DFT results

near-interface Ga dangling bond (3 × N back bonds) with NH2 added, Si3N4 on polar Al0.25Ga0.75N faces, in Al0.25Ga0.75N, 0.6 Å from the metal-polar Al0.25Ga0.75N(0001)/Si3N4 interface (no. 1) by HSE06 (remark: one site in one model; the passivant also bonds to other atoms; its depth differs with its charge; this method missed its lab check) -> Fermi contact coupling of 14N at the atom carrying the most spin, charge state +1 24.6 MHz
Sb-for-Si substitution at a Si dangling bond with three N back-bonds near the interface of Si3N4 on polar GaN surfaces, interface 2, GaN (000-1) (N face)/amorphous Si3N4, d = 5.1 Å into the Si3N4 by HSE06 (remark: one site in one model; this method missed its lab check) -> Fermi contact coupling of 14N at the atom carrying the most spin, charge state +1 30.1 MHz